[PBEsol] AlInScN3 in P3m1, -0.5% biaxial strain in the (0001) plane (remark: without LO-TO splitting): highest zone-center phonon = 668 cm-1
[LAK] Pd3Cu3Ge2 in R-3m, at 4 GPa: density of states within about 0.2 eV of the Fermi level = 0.310 states/eV per atom
[vdW-DF-cx] K2NaCl3 in I4/mmm, -1% biaxial strain in the (001) plane: volume = 28.3 Å³/atom
[PBEsol] VMnAs2Br2 in Pm, at 0.5 GPa: longest distance from As to its first shell of neighbours = 2.419 Å, change in volume = -1.126 %